DFT results

hybrid DFT (HSE06) gives CaRhSi5 (P4/mmm) (on the lattice of CaRhAl5) a density of states within about 0.2 eV of the Fermi energy of 0.200 states/eV per atom.
DFT (r2SCAN) predicts that Ca2S3Y (P-3m1) (-1.5% uniaxial strain along [0001]) has a mean atomic volume of 22 Å³/atom.
DFT (r2SCAN) predicts that Al2BP3 (I-4m2) (+4.5% shear strain between [001] and [110]) has a lowest zone-center optical phonon frequency (negative if imaginary) of 135.2 cm^-1, a mean phonon thermal conductivity κph at a temperature of 300 K of 44.53 W m⁻¹ K⁻¹, a κL perpendicular to c at 300 K of 47.72 W m⁻¹ K⁻¹ and an orientation-averaged phonon thermal conductivity at 300 K for isotopically pure material of 44.91 W m⁻¹ K⁻¹.
PET-OMat-S (machine-learned potential) predicts that CoIrNbSi2 (I-4m2) (remark: without LO-TO splitting) has an ω_max(Γ) of 548 cm^-1.